{"compound": "Sr2OTe", "space_group": "P4/nmm", "method": "BLYP", "calculated electronic band gap [eV]": 2.2}
{"compound": "Cd5Cu", "space_group": "P4/mmm", "method": "PET-MAD-S 1.6 (machine-learned potential)", "remark": "without LO-TO splitting", "ω_max(Γ) [1/cm]": 156}